Calculated properties

Task: estimate the r2SCAN+rVV10 result for LuMnSi (Pnma).
Answer: density 8.04 g/cm³, energy above competing phases -30 meV/atom, cohesive energy 4.95 eV/atom and states at Fermi level 0.69 per eV per atom